HfCd6O8 [#225] | MACE-MPA-0 (machine-learned potential) | aggregate compressional wave velocity V_P 4.700 km/s | polycrystalline transverse sound velocity 2.356 km/s | elastic-constant Debye temperature T_D 323.4 K